First-principles data

crystal & case & method & remark & ΔE_ads relative to the clean surface (positive = weaker adsorption) [eV] \\
\hline
Si-precovered Mo(110) (10.7 Si per nm²) with adsorbed MoOCl₄ & 1.12 nm² cell & r2SCAN+rVV10//rev-vdW-DF2 & the same calculation in rev-vdW-DF2 missed its lab check on clean surfaces; the surface itself rearranges; an adsorbed state may be short-lived; it may split as it lands; a ligand has nearly left the adsorbed molecule; the clean surface was searched harder than the layer & 3.54 \\